According to r²SCAN, intermetallic Sr$_{2}$CaLa (P4mm) has a La NQCC (absolute value) of 5.97 MHz and a frequency of the uppermost La NQR line of 1.28 MHz.
According to r2SCAN+U+rVV10, Cs$_{2}$CuZnCl$_{6}$ (cesium copper zinc chloride) (I4/mmm) has a Cu NQCC (absolute value) of 62.9 MHz, a frequency of the uppermost Cu NQR line of 31.4 MHz, an electric field gradient V$_{zz}$ at Zn of -11.6 ×10²¹ V/m², a η of the EFG at Zn of 0.00, a Zn NQCC (absolute value) of 34.3 MHz and a frequency of the uppermost Zn NQR line of 10.3 MHz.
At the r²SCAN level, FeSeS (P21/c) shows a S NQCC (absolute value) of 23.4 MHz and a frequency of the uppermost S NQR line of 11.8 MHz.
At the r²SCAN level, HfMoFe (Imma) shows a Mo NQCC (absolute value) of 2.22 MHz, a frequency of the uppermost Mo NQR line of 0.635 MHz, an electric field gradient V$_{zz}$ at Fe of 2.73 ×10²¹ V/m² and a η of the EFG at Fe of 0.80.